Relaxed structures from a DFT study of Al in place of Zr at the 180° domain wall on (100) in polar orthorhombic (Pca21) ZrO2

They can include metastable forms and reference structures, such as a clean host or a free molecule. Learned potentials proposed many of the starting structures, and made any amorphous part.

The defect with the wall at one place (AlO128Zr63, charge -1), relaxed in r2SCAN+rVV10:
192
Lattice="5.0826 5.0604 0 -5.0826 5.0604 0 0.0006 -0.3005 42.2086" pbc="T T T"
O -1.286 3.889 0.137
O 3.797 3.889 0.137
O -3.863 6.149 0.482
O 1.22 6.149 0.482
Zr -0.183 2.448 1.167
Zr -0.183 7.509 1.167
Zr -2.69 4.813 1.464
Zr 2.393 4.813 1.464
O -1.041 5.918 2.123
O 4.042 5.918 2.123
O 1.111 3.462 2.496
O 1.111 8.522 2.497
O -1.436 3.483 2.767
O -1.436 8.544 2.767
O -3.511 5.872 3.202
O 1.572 5.872 3.202
Zr -0.186 4.847 3.806
Zr -0.186 9.907 3.806
Zr 2.367 2.457 4.115
Zr 2.367 7.517 4.115
O -0.92 1.46 4.7
O -0.92 6.52 4.7
O 1.107 3.838 5.154
O 1.107 8.899 5.154
O -1.438 3.843 5.392
O 3.644 3.843 5.392
O -3.448 6.524 5.875
O 1.635 6.524 5.875
Zr -0.175 2.489 6.449
Zr -0.175 7.549 6.449
Zr -2.71 4.846 6.766
Zr 2.373 4.846 6.766
O -0.89 5.853 7.31
O 4.193 5.853 7.31
O 1.11 3.484 7.81
O 1.11 8.545 7.81
O -1.431 3.485 8.025
O -1.431 8.546 8.025
O -3.422 5.861 8.526
O 1.661 5.861 8.526
Zr -0.171 4.861 9.09
Zr 4.912 4.861 9.091
Zr 2.373 2.496 9.414
Zr 2.373 7.557 9.414
O -0.874 1.504 9.94
O -0.874 6.565 9.939
O -3.969 3.878 10.454
O 1.113 3.878 10.454
O -1.43 3.874 10.659
O 3.653 3.873 10.661
O -3.416 6.567 11.167
O 1.666 6.568 11.167
Zr -0.164 2.517 11.734
Zr -0.164 7.576 11.735
Zr -2.704 4.873 12.057
Zr 2.379 4.873 12.058
O -0.871 0.815 12.575
O -0.872 5.875 12.574
O 1.116 3.504 13.094
O 1.116 8.565 13.094
O -1.424 3.512 13.3
O -1.424 8.575 13.304
O -3.414 5.883 13.8
O 1.671 5.884 13.801
Zr -0.161 4.883 14.379
Zr 4.921 4.886 14.379
Zr 2.379 2.518 14.702
Zr 2.381 7.581 14.701
O -0.877 1.521 15.222
O -0.87 6.586 15.213
O -3.961 3.904 15.728
O 1.125 3.906 15.725
O -1.421 3.895 15.947
O 3.665 3.889 15.954
O -3.425 6.583 16.428
O 1.656 6.587 16.43
Zr -0.155 2.545 17.035
Zr -0.152 7.601 17.023
Zr -2.706 4.9 17.345
Zr 2.391 4.903 17.343
O -0.885 0.866 17.884
O -0.903 5.926 17.865
O 1.131 3.538 18.352
O 1.114 8.599 18.359
O -1.42 3.547 18.607
O 3.669 3.577 18.63
O -3.442 5.934 19.049
O 1.618 5.938 19.026
Zr -0.153 4.939 19.664
Zr 4.941 4.921 19.71
Zr 2.423 2.53 19.999
Zr 2.336 7.587 19.983
O -0.919 6.589 20.527
O -1.054 1.452 20.586
O -3.944 3.894 20.969
O 1.164 3.917 20.959
O -1.407 3.944 21.235
O 3.746 3.828 21.376
O 1.435 1.447 21.581
O 1.416 6.55 21.654
Al -0.095 7.558 22.124
Zr -0.163 2.61 22.265
Zr -2.769 4.946 22.573
Zr 2.387 4.953 22.562
O -1.268 6.532 23.17
O -1.31 1.327 23.284
O 1.025 8.548 23.487
O 1.173 3.508 23.569
O -1.379 3.827 23.874
O 3.597 3.973 24.047
O -3.703 5.958 24.196
O 1.381 5.941 24.254
Zr -2.341 7.396 24.83
Zr -2.429 2.318 24.887
Zr 0.082 9.756 25.135
Zr 0.115 4.692 25.175
O -1.466 5.854 25.87
O 3.626 5.914 25.932
O 1.408 3.357 26.212
O 1.402 8.432 26.195
O -1.132 3.412 26.506
O -1.116 8.46 26.519
O -4.104 5.777 26.925
O 0.976 5.783 26.931
Zr 2.705 4.747 27.504
Zr -2.382 4.765 27.5
Zr 0.142 2.34 27.787
Zr 0.153 7.415 27.809
O -1.62 6.409 28.448
O 3.454 6.4 28.47
O -3.669 3.726 28.867
O 1.41 3.724 28.869
O -1.128 3.743 29.128
O 3.956 3.743 29.133
O 0.9 1.354 29.601
O 0.896 6.419 29.612
Zr -2.384 2.385 30.147
Zr -2.39 7.444 30.145
Zr -4.933 4.746 30.459
Zr 0.15 4.74 30.453
O -1.656 5.763 31.057
O 3.432 5.766 31.067
O 1.415 3.394 31.532
O 1.414 8.457 31.533
O -1.127 3.384 31.763
O -1.129 8.443 31.764
O 0.879 0.708 32.26
O 0.877 5.765 32.262
Zr -2.384 4.768 32.787
Zr 2.698 4.767 32.788
Zr 0.158 2.399 33.108
Zr 0.158 7.459 33.106
O -1.662 6.455 33.693
O 3.421 6.454 33.695
O -3.664 3.77 34.177
O 1.418 3.77 34.178
O -1.123 3.777 34.403
O 3.96 3.776 34.404
O 0.885 1.402 34.898
O 0.884 6.463 34.898
Zr -2.384 2.413 35.435
Zr -2.384 7.473 35.435
Zr -4.919 4.771 35.75
Zr 0.164 4.772 35.751
O -1.641 5.8 36.341
O 3.442 5.8 36.341
O -3.656 3.421 36.814
O 1.427 3.42 36.814
O -1.118 3.422 37.058
O -1.118 8.482 37.058
O 0.911 0.742 37.511
O 0.911 5.802 37.511
Zr -2.377 4.805 38.086
Zr 2.705 4.805 38.086
Zr 0.175 2.414 38.395
Zr 0.175 7.474 38.395
O -1.58 1.386 39.013
O -1.58 6.447 39.013
O -3.657 3.775 39.441
O 1.426 3.775 39.441
O -1.121 3.8 39.714
O 3.961 3.8 39.714
O 1.03 1.342 40.09
O 1.03 6.403 40.09
Zr -2.402 2.446 40.737
Zr 2.681 2.446 40.737
Zr -4.911 4.812 41.034
Zr 0.172 4.812 41.034
O -1.231 1.11 41.733
O -1.231 6.171 41.733
O 1.274 3.372 42.072
O 1.274 8.432 42.072

The defect with the wall at one place (AlO128Zr63, charge -1), relaxed in r2SCAN+rVV10:
192
Lattice="5.0826 5.0604 0 -5.0826 5.0604 0 0.0006 -0.3005 42.2086" pbc="T T T"
O -1.291 3.881 0.135
O 3.792 3.881 0.135
O -3.867 6.131 0.491
O 1.216 6.131 0.491
Zr -0.202 2.419 1.163
Zr -0.202 7.479 1.163
Zr -2.704 4.776 1.469
Zr 2.379 4.776 1.47
O -1.046 5.876 2.123
O 4.036 5.876 2.123
O 1.105 3.405 2.497
O 1.105 8.466 2.497
O -1.446 3.434 2.763
O -1.446 8.494 2.763
O -3.517 5.808 3.209
O 1.566 5.809 3.209
Zr -0.187 4.777 3.806
Zr -0.187 9.838 3.806
Zr 2.369 2.389 4.115
Zr 2.369 7.449 4.115
O -0.922 1.383 4.7
O -0.922 6.444 4.7
O 1.105 3.756 5.154
O 1.105 8.816 5.154
O -1.436 3.76 5.391
O 3.647 3.76 5.391
O -3.441 6.436 5.876
O 1.641 6.437 5.876
Zr -0.174 2.39 6.45
Zr -0.174 7.45 6.449
Zr -2.708 4.752 6.766
Zr 2.375 4.752 6.766
O -0.88 5.746 7.31
O 4.203 5.746 7.31
O 1.119 3.373 7.808
O 1.119 8.433 7.809
O -1.426 3.373 8.022
O -1.426 8.434 8.022
O -3.416 5.743 8.527
O 1.667 5.743 8.527
Zr -0.158 4.73 9.09
Zr -0.158 9.791 9.09
Zr 2.388 2.372 9.414
Zr 2.387 7.432 9.413
O -0.863 1.371 9.938
O -0.862 6.432 9.938
O 1.125 3.738 10.454
O 1.125 8.798 10.454
O -1.414 3.733 10.657
O 3.669 3.733 10.659
O -3.396 6.421 11.167
O 1.687 6.422 11.167
Zr -0.15 2.358 11.732
Zr -0.15 7.418 11.734
Zr -2.688 4.72 12.056
Zr 2.395 4.721 12.057
O -0.849 5.71 12.573
O 4.236 5.709 12.572
O 1.138 3.334 13.091
O 1.138 8.395 13.092
O -1.406 3.342 13.295
O -1.406 8.405 13.299
O -3.392 5.706 13.803
O 1.692 5.707 13.803
Zr -0.135 4.693 14.377
Zr -0.136 9.757 14.377
Zr 2.407 2.337 14.7
Zr 2.409 7.399 14.7
O -0.847 1.334 15.213
O -0.841 6.395 15.21
O 1.15 3.708 15.727
O 1.147 8.767 15.729
O -1.392 3.699 15.941
O 3.693 3.689 15.948
O -3.382 6.383 16.432
O 1.694 6.383 16.432
Zr -0.126 2.326 17.029
Zr -0.126 7.383 17.017
Zr -2.674 4.692 17.345
Zr 2.42 4.69 17.344
O -0.857 5.699 17.865
O 4.251 5.686 17.861
O 1.167 3.304 18.353
O 1.153 8.365 18.355
O -1.387 3.311 18.588
O -1.379 8.396 18.62
O 1.669 5.692 19.041
O -3.387 5.691 19.07
Zr -0.112 4.669 19.658
Zr -0.1 9.715 19.693
Zr -2.599 7.348 20.015
Zr 2.385 7.355 19.976
O -0.959 1.217 20.534
O -0.819 6.34 20.535
O 1.203 3.673 20.966
O 1.194 8.74 20.96
O -1.37 3.665 21.227
O -1.299 8.585 21.388
O -3.511 6.312 21.641
O 1.577 6.345 21.683
Al -0.038 7.209 22.153
Zr -0.158 2.288 22.261
Zr -2.752 4.659 22.571
Zr 2.409 4.651 22.567
O 4.079 5.806 23.22
O -0.944 5.893 23.161
O 0.93 8.3 23.494
O 1.039 3.314 23.583
O -1.512 3.399 23.864
O 3.479 3.49 24.037
O -3.58 5.708 24.224
O 1.533 5.71 24.257
Zr -0.176 4.75 24.836
Zr -0.18 9.701 24.897
Zr 2.332 7.333 25.136
Zr 2.33 2.289 25.17
O -1.353 6.009 25.926
O 3.737 6.003 25.919
O -3.859 3.692 26.199
O 1.207 3.711 26.216
O -1.31 3.514 26.491
O -1.299 8.568 26.561
O 1.262 1.217 26.843
O 1.259 6.29 26.823
Zr -2.419 4.924 27.506
Zr 2.651 4.935 27.511
Zr 0.075 2.56 27.772
Zr 0.084 7.61 27.802
O -1.557 1.446 28.503
O -1.546 6.493 28.512
O -3.711 3.892 28.849
O 1.369 3.891 28.851
O -1.164 3.88 29.134
O 3.916 3.878 29.158
O 0.917 1.483 29.566
O 0.929 6.537 29.567
Zr -2.406 2.51 30.144
Zr 2.667 2.506 30.145
Zr -4.96 4.903 30.449
Zr 0.123 4.899 30.448
O -1.658 5.909 31.084
O 3.425 5.912 31.085
O -3.698 3.528 31.512
O 1.384 3.529 31.515
O -1.151 3.513 31.765
O -1.154 8.575 31.775
O 0.875 0.839 32.245
O 0.872 5.898 32.242
Zr -2.409 4.874 32.789
Zr 2.672 4.875 32.79
Zr 0.131 2.512 33.102
Zr 0.13 7.573 33.101
O -1.668 1.488 33.699
O -1.669 6.547 33.7
O -3.685 3.861 34.17
O 1.397 3.861 34.17
O -1.146 3.868 34.407
O 3.936 3.867 34.41
O 0.87 1.486 34.89
O 0.871 6.545 34.89
Zr -2.399 2.487 35.436
Zr 2.684 2.486 35.436
Zr -4.934 4.853 35.749
Zr 0.149 4.854 35.748
O -1.655 5.872 36.343
O 3.427 5.872 36.343
O -3.672 3.487 36.81
O 1.41 3.488 36.811
O -1.13 3.486 37.059
O -1.13 8.547 37.06
O 0.905 0.802 37.507
O 0.904 5.863 37.507
Zr -2.392 4.854 38.087
Zr 2.691 4.855 38.087
Zr 0.162 2.465 38.393
Zr 0.162 7.526 38.393
O -1.585 1.43 39.006
O -1.585 6.491 39.006
O -3.66 3.804 39.443
O 1.423 3.804 39.443
O -1.129 3.837 39.714
O 3.954 3.837 39.714
O 1.025 1.363 40.088
O 1.025 6.423 40.088
Zr -2.401 2.464 40.733
Zr 2.681 2.464 40.733
Zr -4.904 4.822 41.038
Zr 0.178 4.822 41.038
O -1.238 1.11 41.722
O -1.238 6.17 41.722
O 1.266 3.36 42.073
O 1.266 8.421 42.073

The defect with the wall at one place (AlO128Zr63, charge -1), relaxed in r2SCAN+rVV10:
192
Lattice="5.0826 5.0604 0 -5.0826 5.0604 0 0.0006 -0.3005 42.2086" pbc="T T T"
O -1.293 3.892 0.14
O 3.79 3.892 0.14
O -3.866 6.157 0.479
O 1.217 6.157 0.479
Zr -0.184 2.456 1.169
Zr -0.184 7.516 1.169
Zr -2.691 4.824 1.463
Zr 2.392 4.824 1.463
O -1.04 5.926 2.125
O 4.042 5.926 2.125
O 1.113 3.47 2.495
O 1.113 8.531 2.495
O -1.434 3.492 2.767
O -1.434 8.552 2.767
O -3.509 5.882 3.2
O 1.573 5.882 3.2
Zr -0.182 4.854 3.805
Zr 4.901 4.854 3.805
Zr 2.374 2.464 4.114
Zr 2.374 7.524 4.114
O -0.913 1.467 4.7
O -0.913 6.528 4.7
O 1.116 3.846 5.151
O 1.116 8.906 5.151
O -1.429 3.851 5.39
O 3.654 3.851 5.39
O -3.438 6.532 5.874
O 1.644 6.532 5.874
Zr -0.165 2.496 6.447
Zr -0.164 7.557 6.447
Zr -2.698 4.854 6.764
Zr 2.385 4.854 6.764
O -0.876 5.86 7.308
O 4.207 5.859 7.308
O 1.124 3.491 7.807
O 1.124 8.552 7.808
O -1.417 3.492 8.02
O -1.417 8.553 8.021
O -3.406 5.867 8.524
O 1.677 5.867 8.524
Zr -0.155 4.867 9.087
Zr 4.928 4.867 9.087
Zr 2.391 2.503 9.41
Zr 2.391 7.563 9.41
O -0.854 1.513 9.935
O -0.853 6.574 9.935
O -3.95 3.885 10.451
O 1.133 3.885 10.451
O -1.411 3.882 10.652
O 3.672 3.881 10.654
O -3.393 6.576 11.165
O 1.69 6.576 11.165
Zr -0.143 2.524 11.728
Zr -0.142 7.584 11.73
Zr -2.68 4.879 12.052
Zr 2.402 4.88 12.054
O -0.842 0.817 12.566
O -0.844 5.878 12.567
O 1.141 3.509 13.091
O 1.141 8.57 13.091
O -1.399 3.516 13.289
O -1.399 8.58 13.293
O -3.38 5.886 13.8
O 1.704 5.887 13.799
Zr -0.134 4.887 14.371
Zr 4.948 4.891 14.371
Zr 2.409 2.526 14.696
Zr 2.411 7.588 14.695
O -0.835 1.536 15.205
O -0.829 6.599 15.201
O -3.931 3.912 15.725
O 1.155 3.913 15.724
O -1.392 3.907 15.929
O 3.694 3.896 15.937
O -3.375 6.598 16.434
O 1.702 6.598 16.433
Zr -0.121 2.551 17.022
Zr -0.119 7.609 17.01
Zr -2.668 4.908 17.338
Zr 2.427 4.904 17.338
O -0.817 0.846 17.846
O -0.844 5.918 17.844
O 1.17 3.53 18.356
O 1.154 8.597 18.355
O -1.382 3.542 18.569
O 3.707 3.571 18.607
O 1.695 5.921 19.042
O -3.358 5.912 19.084
Zr -0.116 4.925 19.642
Zr 4.976 4.91 19.684
Zr -2.694 2.543 19.963
Zr 2.482 2.54 20.014
O -0.919 1.51 20.498
O -0.776 6.628 20.494
O -3.921 3.909 20.974
O 1.194 3.943 20.967
O -1.39 3.953 21.196
O 3.769 3.799 21.368
O 1.59 1.535 21.657
O 1.625 6.621 21.695
Al 0.005 7.518 22.109
Zr -0.157 2.604 22.247
Zr -2.756 4.934 22.564
Zr 2.426 4.924 22.567
O -0.934 0.998 23.148
O -0.884 6.172 23.095
O 0.949 8.602 23.504
O 1.052 3.607 23.587
O -1.497 3.697 23.839
O 3.495 3.806 24.05
O -3.47 5.971 24.285
O 1.606 5.994 24.303
Zr -0.213 5.122 24.8
Zr 4.868 5.02 24.898
Zr -2.798 2.632 25.138
Zr 2.303 2.636 25.189
O -1.046 1.611 25.802
O -1.042 6.667 25.842
O -4.032 3.971 26.214
O 1.044 4.005 26.218
O -1.499 4.029 26.497
O 3.616 4.011 26.597
O 1.408 1.544 26.88
O 1.445 6.623 26.873
Zr -0.223 2.692 27.49
Zr -0.194 7.716 27.545
Zr -2.773 5.037 27.796
Zr 2.302 5.037 27.804
O -1.379 1.344 28.535
O -1.387 6.394 28.542
O 1.203 3.598 28.862
O 1.214 8.666 28.86
O -1.316 3.823 29.143
O 3.771 3.807 29.185
O -3.82 6.07 29.504
O 1.247 6.088 29.49
Zr -2.414 2.373 30.146
Zr -2.426 7.428 30.163
Zr 0.09 4.737 30.447
Zr 0.088 9.799 30.453
O -1.542 5.857 31.15
O 3.532 5.859 31.146
O 1.373 3.399 31.503
O 1.375 8.455 31.5
O -1.16 3.413 31.781
O -1.163 8.478 31.802
O 0.929 0.748 32.219
O 0.926 5.805 32.215
Zr -2.406 4.781 32.794
Zr 2.675 4.786 32.799
Zr 0.128 2.389 33.1
Zr 0.127 7.447 33.099
O -1.649 6.433 33.734
O 3.436 6.436 33.733
O -3.694 3.76 34.157
O 1.389 3.76 34.158
O -1.15 3.771 34.418
O 3.932 3.77 34.425
O 0.886 1.387 34.881
O 0.89 6.445 34.879
Zr -2.406 2.413 35.444
Zr 2.676 2.412 35.444
Zr -4.945 4.776 35.749
Zr 0.138 4.776 35.749
O -1.644 5.812 36.359
O 3.437 5.813 36.359
O -3.682 3.43 36.807
O 1.401 3.43 36.807
O -1.143 3.428 37.069
O -1.143 8.489 37.072
O 0.904 0.755 37.505
O 0.903 5.815 37.504
Zr -2.397 4.811 38.093
Zr 2.685 4.811 38.093
Zr 0.156 2.416 38.396
Zr 0.156 7.477 38.396
O -1.588 1.384 39.024
O -1.588 6.444 39.024
O -3.674 3.773 39.439
O 1.408 3.773 39.439
O -1.139 3.801 39.721
O 3.944 3.801 39.722
O 1.021 1.341 40.087
O 1.022 6.401 40.087
Zr -2.415 2.446 40.743
Zr 2.668 2.446 40.743
Zr -4.924 4.815 41.035
Zr 0.159 4.815 41.035
O -1.239 1.115 41.739
O -1.239 6.175 41.739
O 1.266 3.38 42.072
O 1.266 8.44 42.071

The defect with the wall at one place (AlO128Zr63, charge -1), relaxed in r2SCAN+rVV10:
192
Lattice="5.0826 5.0604 0 -5.0826 5.0604 0 0.0006 -0.3005 42.2086" pbc="T T T"
O -1.285 3.902 0.136
O 3.798 3.902 0.136
O -3.863 6.156 0.485
O 1.219 6.156 0.485
Zr -0.19 2.451 1.166
Zr -0.19 7.512 1.166
Zr -2.696 4.812 1.468
Zr 2.387 4.812 1.468
O -1.045 5.918 2.122
O 4.038 5.918 2.122
O 1.107 3.454 2.496
O 1.107 8.515 2.496
O -1.442 3.48 2.769
O -1.442 8.54 2.769
O -3.516 5.863 3.206
O 1.567 5.863 3.206
Zr -0.189 4.836 3.811
Zr -0.189 9.896 3.811
Zr 2.364 2.445 4.12
Zr 2.364 7.506 4.12
O -0.926 1.444 4.704
O -0.926 6.504 4.704
O 1.101 3.82 5.156
O 1.101 8.881 5.156
O -1.442 3.825 5.4
O 3.64 3.824 5.4
O -3.453 6.504 5.879
O 1.63 6.504 5.879
Zr -0.18 2.465 6.458
Zr -0.18 7.525 6.458
Zr -2.715 4.826 6.775
Zr 2.367 4.826 6.775
O -0.896 5.83 7.319
O 4.187 5.83 7.319
O 1.106 3.458 7.815
O 1.106 8.518 7.815
O -1.436 3.459 8.037
O -1.436 8.52 8.037
O -3.432 5.833 8.532
O 1.65 5.833 8.532
Zr -0.174 4.826 9.103
Zr 4.909 4.826 9.104
Zr 2.369 2.463 9.426
Zr 2.369 7.523 9.426
O -0.886 1.462 9.955
O -0.886 6.523 9.954
O 1.108 3.837 10.461
O 1.108 8.897 10.461
O -1.433 3.83 10.68
O 3.649 3.831 10.681
O -3.43 6.52 11.171
O 1.653 6.521 11.173
Zr -0.169 2.468 11.751
Zr -0.17 7.528 11.753
Zr -2.711 4.831 12.073
Zr 2.371 4.832 12.074
O -0.891 5.837 12.6
O 4.191 5.84 12.603
O 1.112 3.457 13.099
O 1.113 8.516 13.101
O -1.427 3.467 13.334
O -1.427 8.53 13.332
O -3.446 5.841 13.797
O 1.642 5.84 13.805
Zr -0.166 4.824 14.409
Zr 4.917 4.828 14.404
Zr 2.368 2.461 14.717
Zr 2.372 7.523 14.72
O -0.925 1.428 15.276
O -0.918 6.497 15.263
O 1.115 3.829 15.729
O 1.113 8.89 15.734
O -1.423 3.812 16.003
O 3.657 3.814 16.003
O -3.484 6.486 16.393
O 1.591 6.494 16.411
Zr -0.159 2.438 17.079
Zr -0.166 7.514 17.06
Zr -2.729 4.84 17.368
Zr 2.361 4.852 17.361
O -1.025 5.92 17.974
O 4.049 5.916 17.992
O 1.112 3.503 18.348
O 1.099 8.551 18.358
O -1.426 3.482 18.663
O -1.417 8.561 18.677
O -3.657 5.978 18.929
O 1.447 5.942 18.974
Zr -0.144 4.828 19.72
Zr 4.952 4.824 19.767
Zr 2.413 2.416 19.961
Zr 2.34 7.482 19.996
O -1.452 6.011 20.672
O 3.67 6.07 20.775
O -3.732 3.948 20.895
O 1.299 3.875 20.955
O -1.284 3.605 21.284
O -1.178 8.602 21.368
O 1.259 1.339 21.477
O 1.176 6.505 21.584
Zr -0.006 2.546 22.421
Zr -2.531 5.025 22.402
Zr 2.522 5.024 22.444
Al -0.004 7.623 22.422
O -1.184 6.504 23.259
O -1.266 1.337 23.367
O 1.171 8.597 23.478
O 1.277 3.6 23.56
O -1.306 3.872 23.89
O 3.725 3.946 23.952
O -3.674 6.063 24.07
O 1.445 6.007 24.172
Zr -2.344 7.476 24.848
Zr -2.418 2.411 24.884
Zr -4.957 4.817 25.078
Zr 0.139 4.82 25.126
O -1.45 5.938 25.872
O 3.653 5.974 25.917
O -3.671 3.493 26.168
O 1.42 3.474 26.181
O -1.117 3.497 26.497
O -1.104 8.545 26.488
O 1.03 0.848 26.853
O 1.022 5.912 26.871
Zr -2.367 4.844 27.484
Zr 2.724 4.832 27.477
Zr 0.153 2.429 27.765
Zr 0.16 7.505 27.784
O -1.594 6.484 28.436
O -1.602 1.415 28.454
O -3.663 3.805 28.841
O 1.417 3.803 28.84
O -1.121 3.819 29.117
O 3.964 3.82 29.113
O 0.922 1.418 29.567
O 0.915 6.487 29.58
Zr -2.374 2.452 30.129
Zr -2.378 7.514 30.126
Zr -4.923 4.82 30.441
Zr 0.16 4.816 30.435
O -1.644 5.835 31.043
O 3.444 5.836 31.051
O -3.662 3.462 31.51
O 1.421 3.459 31.509
O -1.119 3.451 31.75
O -1.12 8.51 31.748
O 0.891 0.774 32.238
O 0.89 5.831 32.24
Zr -2.377 4.826 32.772
Zr 2.705 4.825 32.774
Zr 0.163 2.458 33.094
Zr 0.164 7.518 33.092
O -1.651 1.447 33.681
O -1.651 6.508 33.679
O -3.657 3.822 34.159
O 1.426 3.822 34.161
O -1.117 3.827 34.392
O 3.966 3.827 34.392
O 0.892 1.45 34.882
O 0.892 6.511 34.883
Zr -2.377 2.458 35.424
Zr 2.707 2.458 35.424
Zr -4.912 4.819 35.739
Zr 0.171 4.819 35.74
O -1.636 5.843 36.329
O 3.447 5.843 36.33
O -3.65 3.462 36.801
O 1.433 3.462 36.801
O -1.111 3.463 37.049
O -1.111 8.524 37.049
O 0.919 0.781 37.5
O 0.919 5.841 37.5
Zr -2.373 4.839 38.079
Zr 2.71 4.839 38.079
Zr 0.179 2.448 38.388
Zr 0.179 7.509 38.388
O -1.575 1.42 39.001
O -1.575 6.48 39.001
O -3.65 3.802 39.433
O 1.433 3.802 39.433
O -1.116 3.829 39.708
O 3.966 3.829 39.708
O 1.036 1.365 40.083
O 1.036 6.426 40.084
Zr -2.396 2.47 40.731
Zr 2.687 2.47 40.731
Zr -4.902 4.832 41.033
Zr 0.18 4.832 41.033
O -1.229 1.127 41.722
O -1.229 6.187 41.722
O 1.275 3.382 42.068
O 1.275 8.442 42.068
